[DFT-r2SCAN] cubic Mo (molybdenum) [Im-3m], Mn-H pair (Mn on Mo's site and interstitial H), separated by 1.75 Å, 2 host atoms adjacent to both, 3 Mo around H, 108-site supercell (remark: not checked against measurements; the functionals find different magnetic states; this functional magnetizes the host in some of these cells, perhaps spuriously): binding energy (positive for attraction) = 0.276 eV
[DFT-r2SCAN] hexagonal Ru (ruthenium) [P63/mmc], Ti-S pair (Ti on Ru's site and S on Ru's site), 96-site supercell, pair separation 3.75 Å, lattice-site separation 4.27 Å, 3 common host neighbors (remark: this method missed its lab check on indium's pairs in Cu and Ag): binding energy (positive for attraction) = -0.020 eV
[RPBE on rescaled r²SCAN geometries] cubic Cu (copper) [Fm-3m], Co-H pair (Co on Cu's site and interstitial H), supercell of 108 sites, pair distance 3.99 Å, 1 shared host neighbour, H with 6 neighbouring Cu (remark: not checked against measurements): binding energy (positive for attraction) = 0.018 eV